Compound  Space group  System  Theory  Remark  Result
NbTi3N  R-3m, no. 166  substitutional vanadium impurity at the niobium site, sublattice concentration 1/7  HSE03  -  N(E) within ~0.4 eV of E_F 0.507 states/eV per atom
Pt6RhRu  P4/mmm, no. 123  neutral ruthenium on the rhodium site, cell size N_atoms = 32  hybrid DFT (HSE06)  -  N(E) within ~0.4 eV of E_F 1.035 states/eV per atom
Mo3B2  P4/mbm  Ge substituting for Mo (6-fold site), 16.7% Ge  DFT-PBEsol  -  N(E) within ~0.4 eV of E_F 0.482 states/eV per atom
Sc3S4  Cmmm, no. 65  -  HSE12s  -  N(E) within ~0.4 eV of E_F 0.224 states/eV per atom
Al4NiCo2Ru  P4/mmm, no. 123  neutral nitrogen interstitial defect, cell size N_atoms = 32  OFR2  -  N(E) within ~0.4 eV of E_F 0.431 states/eV per atom
Cu2NbZrSi4  P4mm, no. 99  substitutional tantalum impurity at the zirconium site, sublattice concentration 1/4  r2SCAN+SOC  -  N(E) within ~0.4 eV of E_F 0.197 states/eV per atom
Cu3BiSe4  Pmn21  -  DFT (LDA)  -  N(E) within ~0.4 eV of E_F 0.612 states/eV per atom
PtPdNi2Ge4  Pm  -  DFT-PBEsol  -  N(E) within ~0.4 eV of E_F 0.305 states/eV per atom
NbZnF6  P312, no. 149  neutral hydrogen interstitial defect, cell size N_atoms = 24  AM05  -  N(E) within ~0.4 eV of E_F 0.777 states/eV per atom
diniobium carbide  P-3m1, no. 164  substitutional gold impurity at the niobium site, sublattice concentration 1/18  optB88-vdW  -  N(E) within ~0.4 eV of E_F 0.471 states/eV per atom
Mg2Rh5CoB2  P4/mbm  neutral B-on-Rh antisite (14-fold site), 40-atom cell  DFT (r2SCAN)  -  N(E) within ~0.4 eV of E_F 0.398 states/eV per atom; spin polarization P close to the Fermi level -17.91 %; total magnetization of the cell 10.56 μ_B; largest atomic spin magnetic moment 2.308 μ_B
RhNiCo2W2  C2, no. 5  -  DFT-PBEsol  -  N(E) within ~0.4 eV of E_F 1.093 states/eV per atom
RuV2  P-3m1, no. 164  neutral vanadium vacancy defect (next to 5 Ru and 9 V), cell size N_atoms = 36  HSE03  doubtful: the average over energy may be far from the value at the Fermi level itself, and can even change the other way  N(E) within ~0.4 eV of E_F 0.533 states/eV per atom
Ga2Ti5N3  R-3m, no. 166  -  r2SCAN+SOC  -  N(E) within ~0.4 eV of E_F 0.446 states/eV per atom
PdV2  Fd-3m, no. 227  -  hybrid DFT (HSE06)  doubtful: the average over energy may be far from the value at the Fermi level itself, and can even change the other way  N(E) within ~0.4 eV of E_F 0.662 states/eV per atom
LaAuCuGa2  Cmme  Zn substituting for Au, 1 in 6  DFT-PBEsol  -  N(E) within ~0.4 eV of E_F 0.533 states/eV per atom
VHf4TaC6  P1  -  r2SCAN+rVV10  -  N(E) within ~0.4 eV of E_F 0.300 states/eV per atom
YNi2Ga  P63/mmc  neutral Ni-on-Y antisite, 32-atom cell  DFT (r2SCAN)  -  N(E) within ~0.4 eV of E_F 0.639 states/eV per atom
ordered Ta0.5Nb0.5W1.75Mo0.25  P3m1, no. 156  substitutional titanium impurity at the niobium site (14-fold site), sublattice concentration 1/6  hybrid DFT (HSE06)  doubtful  N(E) within ~0.4 eV of E_F 0.422 states/eV per atom
SnPdLa  P31m, no. 157  neutral palladium on the tin site, cell size N_atoms = 27  DFT-PBEsol  -  N(E) within ~0.4 eV of E_F 0.490 states/eV per atom
Zn3Ta  P-6m2, no. 187  -  hybrid DFT (HSE06)  -  N(E) within ~0.4 eV of E_F 0.408 states/eV per atom
Mo6BaTe8  R-3, no. 148  neutral interstitial tellurium, cell size N_atoms = 30  DFT (r2SCAN)  doubtful: the average over energy may be far from the value at the Fermi level itself, and can even change the other way  N(E) within ~0.4 eV of E_F 0.305 states/eV per atom
GaPd2La5  Fmmm, no. 69  -  r2SCAN+SOC  doubtful: the average over energy may be far from the value at the Fermi level itself, and can even change the other way  N(E) within ~0.4 eV of E_F 1.032 states/eV per atom
tetragonal yttrium disilicide  -  -  DFT (r2SCAN)  -  N(E) within ~0.4 eV of E_F 0.425 states/eV per atom